| Formula | Symmetry | System | Theory | Remark | Result |
|---|---|---|---|---|---|
| (0 0 1)-oriented Ti3Ga2N surface | P4132 | film thickness 10.2 Å | HSE06 | - | computed band gap 0.00 eV |
| TaNbW6 | Imm2 | - | OFR2 | - | density of states within about 0.2 eV of the Fermi level 0.358 states/eV per atom |
| BaAg2GaGe | P4/nmm | (100) surface, 6.8 Å film | PBEsol | doubtful | density of states within about 0.2 eV of the Fermi level 0.652 states/eV per atom |
| (1 0 0)-oriented La2Sc2Sb2P surface | I4/mmm | film thickness 7.2 Å | r2SCAN+SOC | - | density of states within about 0.2 eV of the Fermi level 1.179 states/eV per atom |
| InTe | Fm-3m | Si substituting for In, 1 in 16 | SOGGA | - | substitution energy 1.02 eV |
| Mg2Cd4S4TeSe | Cm | - | PBEsol | doubtful | static permittivity 9.1 |
| Mg4PtCu | I422 | - | PBEsol | - | energy of formation -0.39 eV/atom |
| LaGa3Al | I4mm | - | PET-OMAD-S (machine-learned potential) | doubtful: it relaxed to a cell whose proportions differ from the given one's by over 8% | lowest optical phonon at the zone centre (negative if imaginary) 36.94 cm⁻¹ |
| (11-20)-oriented LiAuH2 surface | R-3m | film thickness 11.0 Å | PBEsol | - | surface energy 0.44 J/m2 |
| Sc5Ir4In | P4/mmm | (110) surface, 6.6 Å film | r²SCAN | - | work function 3.93 eV |
| CoNiInSb | Pmma | neutral cobalt-on-antimony antisite defect, pure-element reservoirs, 32-atom supercell | PBEsol | - | defect formation energy 2.82 eV |
| GdFe2 | Fd-3m | neutral C interstitial, 24-atom cell, Fe-rich | r²SCAN | doubtful: it includes the strain energy of another functional's geometry | defect formation energy 0.46 eV |